First-principles data

Within r2SCAN+U, Ce2Ti2SiO9 in C2/m is found to have an enthalpy of formation of -3.5 eV atom⁻¹. PdMgTe in Pnma was studied in DFT (r2SCAN), where its enthalpy of formation equals -0.7 eV atom⁻¹. Within DFT (r2SCAN), ScGeO in P4/nmm is found to have an enthalpy of formation of -2.3 eV atom⁻¹. Within DFT (r2SCAN), Sc₄La₂Ge₃O₂ in I4/mmm is found to have an enthalpy of formation of -1.8 eV atom⁻¹. Sc3Fe8Al in R3m was studied in DFT (r2SCAN), where its enthalpy of formation equals -0.1 eV atom⁻¹. Ga₂Co in P4/mmm was studied in DFT (r2SCAN), where its enthalpy of formation equals -0.2 eV atom⁻¹. Within r2SCAN+rVV10, Sb₃Te in Cmcm is found to have an enthalpy of formation of 0.0 eV atom⁻¹. Within DFT (r2SCAN), Mo₂ErTlO₈ in P-3m1 is found to have an enthalpy of formation of -2.4 eV atom⁻¹. Within r2SCAN+U, Mn₂Sr₃O₆ in R-3c is found to have an enthalpy of formation of -2.7 eV atom⁻¹. ordered LaSe₀.₇₅S₀.₂₅ in Pm-3m was studied in r2SCAN+rVV10, where its enthalpy of formation equals -2.3 eV atom⁻¹. Sc₈C₄O in R-3m was studied in DFT (r2SCAN), where its enthalpy of formation equals -1.0 eV atom⁻¹. Within r2SCAN+rVV10, PaHg₂TlCl₆ in Fm-3m is found to have an enthalpy of formation of -1.5 eV atom⁻¹. Mg₄As₂O in I4/mmm was studied in DFT (r2SCAN), where its enthalpy of formation equals -1.3 eV atom⁻¹. Within r2SCAN+rVV10, C₆H₂₄N₄O₈ in P-1 is found to have an enthalpy of formation of -0.5 eV atom⁻¹. Cu2MnGa in Fm-3m was studied in DFT (r2SCAN), where its enthalpy of formation equals -0.1 eV atom⁻¹. C₂₆H₂₄Cl₂N₈NiO₁₀S₂ in P-1 was studied in r2SCAN+rVV10, where its enthalpy of formation equals -0.1 eV atom⁻¹. Within DFT (r2SCAN), Fr₃SeF₇ in P4/mbm is found to have an enthalpy of formation of -2.4 eV atom⁻¹. Within DFT (r2SCAN), CuSrAs₂ in Cmcm is found to have an enthalpy of formation of -0.7 eV atom⁻¹. Within r2SCAN+rVV10, CuLa₂CsTeSe₃ in Cmcm is found to have an enthalpy of formation of -1.8 eV atom⁻¹. Within r2SCAN+rVV10, YLaSb₂ in R-3m is found to have an enthalpy of formation of -1.5 eV atom⁻¹. In₃Mg₂Ba in Cmcm was studied in DFT (r2SCAN), where its enthalpy of formation equals -0.3 eV atom⁻¹. ZnNi₆Fe₅ in Immm was studied in DFT (r2SCAN), where its enthalpy of formation equals -0.1 eV atom⁻¹. Within r2SCAN+rVV10, VP₅O₁₅ in Pc is found to have an enthalpy of formation of -2.1 eV atom⁻¹. Within DFT (r2SCAN), Ta7P4 in C2/m is found to have an enthalpy of formation of -0.8 eV atom⁻¹.